Calculated properties

Crystal	Symmetry	Case	experiment	Theory	Remark	Result
Cu1 Ni1 Te4	P2/m	-	-	PBEsol	-	cell volume per atom 22.3 A^3/atom
B6 Hf1 V2	P-31m	substitutional Ga on the B site, 1 in 18	-	r2SCAN	doubtful	substitution energy 3.73 eV
CoB (cobalt monoboride)	Pnma	(110) facet, 6.5 Å film	-	PET-OMat-S (machine-learned potential)	-	E_surf 2.59 J m⁻²
Al2 As1 In3 Sb4	C2	-	-	HSE06	-	theoretical widest DOS gap near the Fermi level EF 0.972 eV; theoretical E_LUMO − E_HOMO 0.972 eV
Ca1 Ge2 Rh2 Sr1	P4mm	substitutional Pb on the Ge site (site 2 of 2), 25% Pb	-	r2SCAN	-	electronic DOS in a window of about ±0.4 eV centered on the Fermi energy 0.590 states/eV per atom
Al1 La1 Pt1 Si2	I4mm	(100) facet, 8.7 Å film	-	HISS	-	theoretical band-gap energy 0.00 eV
Ti3ZnC	R-3m	-	-	HISS	-	theoretical band-gap energy 0.00 eV
Ba3ZrRu2O9	P63/mmc	Cl substituting for O (next to 2 Ru), 1 in 18	-	rMS-RPBEl	-	electronic DOS in a window of about ±0.4 eV centered on the Fermi energy 0.415 states/eV per atom
GeSe (germanium selenide)	R-3m	free-standing 2D crystal, 2 layers	-	LDA	-	energy of cleavage 0.18 J m⁻²
1T-tin diselenide	P-3m1	substitutional vanadium on the Sn site, 11.1% V	undoped SnSe2 (CdI2 type, P-3m1): band gap 1.03 eV (single crystal, 77 K, indirect, forbidden transitions, phonon energy ignored, optical absorption edge)	GAM	-	theoretical widest DOS gap near the Fermi level EF 0.288 eV; theoretical E_LUMO − E_HOMO 0.000 eV
Ag2 Cl6 Zr1	R-3	(0001) facet, 17.5 Å film	-	r2SCAN	-	E_vac − E_CBM 4.41 eV
MnAl2	Fddd	-	-	LDA	-	electronic DOS in a window of about ±0.4 eV centered on the Fermi energy 0.722 states/eV per atom; spin polarization around the Fermi energy -52.41 %; largest atomic spin magnetic moment 1.130 Bohr magnetons